Simulation summary

HISS run on Fe2Pd5 (P-1) finished: density of states within about 0.4 eV of the Fermi energy = 0.252 states/eV per atom, electron spin polarization in an energy window around EF = -26.22 %, largest local spin magnetic moment μ_spin = 3.626 μ_B
DFT (PBEsol) run on Mo2CoB2 (1 0 0) (Immm), 11.0 Å film finished: density of states within about 0.2 eV of the Fermi energy = 0.710 states/eV per atom
BEEF-vdW run on LaRh2P2 (P3221), neutral V_La, 30-atom cell finished: density of states within about 0.4 eV of the Fermi energy = 0.514 states/eV per atom
DFT (PBEsol) run on IrNiSi (1 1 0) (F-43m), 15.4 Å film finished: E_vac − EF = 5.10 eV
mBEEF run on ScZr8, slab model of the (10-10) surface, about 7 Å thick ({11-20} on the underlying hexagonal axes) finished: density of states within about 0.2 eV of the Fermi energy = 1.591 states/eV per atom
SCAN+rVV10 run on HfTa2Si2 (P4/mbm), neutral V_Hf, 30-atom cell, from the pure elements (remark: doubtful: it includes the strain energy of another functional's geometry) finished: formation enthalpy = 3.82 eV
r²SCAN+D3(BJ) run on Hf2TaS4Se2 (P-3m1), As_S (site 2 of 2), 1 in 16 finished: density of states within about 0.4 eV of the Fermi energy = 0.253 states/eV per atom
HSEsol run on scandium sesquitelluride (1 0 0) (Fddd), 4.1 Å film finished: E_vac − E_VBM = 5.57 eV
DFT (r2SCAN) run on LiGaSi (1 1 0) (F-43m), 4.1 Å film finished: ⟨dNN⟩ = 2.459 Å, film thickness t from the outermost nuclear positions = 3.043 Å, min. internuclear distance = 2.402 Å
hybrid DFT (HSE06) run on Zr3Ni4Sb2As2 (Fmm2), neutral As_Ni, 33-atom cell, from the pure elements (remark: doubtful: it includes the strain energy of another functional's geometry) finished: formation enthalpy = 2.12 eV
DFT-LDA run on C40 chromium disilicide, Fe_Si, 1 in 18 (remark: doubtful: it includes the strain energy of another functional's geometry) finished: substitution energy E_sub = 1.36 eV
DFT (r2SCAN) run on Ag4Cd2Ge2SeSTe6 (Pm) finished: ρ = 5.755 g/cm^3, ⟨dNN⟩ = 2.565 Å, lattice parameter a = 7.611 Å, lattice constant b = 8.886 Å, length of lattice vector c = 7.643 Å, lattice angle β of the conventional cell = 110.5 deg